First-principles data

When CsLaOTe (R3m) is calculated with HSE06, the heat of formation is -2.0 eV per atom.

We ran PET-OMat-S (machine-learned potential) on Zr2CuAs2 (P63/mmc) and found that its heat of formation is -0.8 eV per atom.

We ran HSE06 on La2GaAl2Pb (P-6m2) (remark: doubtful: it includes the strain energy of another functional's geometry) and found that its heat of formation is -0.6 eV per atom.

We ran r2SCAN on PdAuIn3 (P2/m) and found that its heat of formation is -0.4 eV per atom.